formula; space group; case; theory; remark; surface energy γ [J/m2]
Cu2HgSiSeS3; Cm; (001) surface; DFT (r2SCAN); may be polar; 0.86
Ga(IO3)3; P63; (11-20) surface; r2SCAN+rVV10; perhaps lowered by a distortion; 0.68
Ca2Zn5Si; Amm2; (010) surface; DFT (r2SCAN); -; 1.02
Ba2DyBiO6; Fm-3m; (100) surface; DFT (r2SCAN); -; 1.06
ZnAl2SiN4; I-42m; (111) surface; DFT (r2SCAN); may be polar; 3.24
CuFeSe2; P-42m; (100) surface; DFT (r2SCAN); -; 0.61
Wadsley–Roth Nb9VO25; -; (110) surface; DFT (r2SCAN); -; 0.90
AgCuCdGeSe4; I-4; (103) surface; r2SCAN+rVV10; -; 0.51
Ge2SiAs3; C2/m; (20-1) surface; r2SCAN+rVV10; -; 0.16
CaAu6; C2/c; (110) surface; DFT (r2SCAN); -; 0.89
YCo3B2; P6/mmm; (21-31) surface, no spin; RPBE; -; 2.16
NiCu4Al5; C2/m; (11-2) surface, spin polarisation off; DFT (r2SCAN); -; 1.69